Computed values

At the DFT-r2SCAN level, HfO2 (space group #60) (uniaxial ε_[001] = +1.5%, ε_⊥ = 0) shows a σ (uniaxial, tension positive) of 4.911 GPa.

At the DFT-PBEsol level, CuO2Zn (space group #156) (+2% uniaxial strain parallel to [1-100]) (remark: doubtful) shows a σ (uniaxial, tension positive) of 1.979 GPa.

At the EAM (force field) level, Mo3Co4Ni5 (space group P4/mmm) (-2.25% uniaxial strain along [110]) (remark: doubtful) shows a σ (uniaxial, tension positive) of -1.360 GPa.

According to rVV10, C10H18Br2N4S2Sn (space group #2) (+2.4% uniaxial strain parallel to [010]) has a σ (uniaxial, tension positive) of 0.535 GPa.

According to SevenNet-l3i5+D3(BJ) (machine-learned potential), Ac2HfN2S2 (space group I4/mmm) (+1.5% uniaxial strain along [001]) has a σ (uniaxial, tension positive) of 3.281 GPa.

At the DFT-r2SCAN level, O2Si (space group #182) (-3% uniaxial strain parallel to [1-100]) shows a σ (uniaxial, tension positive) of -2.208 GPa.

At the DFT-r2SCAN level, FeGaMnV (space group #216) (+3.6% uniaxial strain parallel to [111]) (remark: doubtful) shows a σ (uniaxial, tension positive) of 7.320 GPa.

At the EAM (force field) level, Ag2Cu4Pt (space group #44) (+2.4% uniaxial strain parallel to [100]) (remark: doubtful: it relaxed to a cell whose proportions differ from the given one's by over 8%) shows a σ (uniaxial, tension positive) of 0.625 GPa.

At the DFT-PBEsol level, In4AlN4As (space group R3m) (-1.2% uniaxial strain along [0001]) shows a σ (uniaxial, tension positive) of -2.096 GPa.

At the DFT-PBEsol level, Al2NdNi (space group #63) (+1% uniaxial strain parallel to [001]) shows a σ (uniaxial, tension positive) of 0.921 GPa.

At the r2SCAN+D3(BJ) level, Bi2SbTe3 (space group #164) (-4.5% uniaxial strain parallel to [0001]) shows a σ (uniaxial, tension positive) of -1.383 GPa.

At the SevenNet-0+D3(BJ) (machine-learned potential) level, PSb2Te3 (space group #8) (+1% uniaxial strain parallel to [001]) (remark: doubtful: the cells may differ in a second way, such as a distortion that only some of them made, so their differences needn't come from the stated change) shows a σ (uniaxial, tension positive) of -0.161 GPa.

At the mBEEF level, KC2N2I (space group C2/m) (+2% uniaxial strain along [010]) shows a σ (uniaxial, tension positive) of 0.173 GPa.

At the TM level, As3Ga2In3Sb2 (space group #119) (-1.6% uniaxial strain parallel to [100]) (remark: doubtful: the cell isn't fully relaxed) shows a σ (uniaxial, tension positive) of -1.173 GPa.